DFT-r2SCAN run on interstitial F at the (112)[1-10] symmetric tilt grain boundary in θ-CuAl2, one impurity atom per 0.83 nm² (remark: not checked against measurements) finished: E_seg,min (bulk interstitial reference in CuAl2, negative = bound) = -0.37 eV